First-principles data

MgIr$_{6}$Si$_{4}$ [P$\bar{6}$m2] by r2SCAN => Ir–Si nearest-neighbor distance 2.36 Å, Mg–Si nearest-neighbor distance 3.00 Å
Ca$_{4}$AgInN$_{2}$ [Amm2] by r2SCAN => principal EFG component V$_{zz}$ at the Ag site -12.1 ×10²¹ V/m², Ag-site field-gradient asymmetry parameter 0.39, principal EFG component V$_{zz}$ at the In site 11.6 ×10²¹ V/m², In-site field-gradient asymmetry parameter 0.16, magnitude of e²qQ/h at the In site 217 MHz, highest In NQR frequency 36.1 MHz
MnFeSn$_{4}$ [I422] by r2SCAN => maximum spin moment within an atomic sphere 3.41 μB
Cr$_{3}$CoIr$_{12}$ [P4/mmm] by r2SCAN => magnetic moment per atom 0.10 μB/atom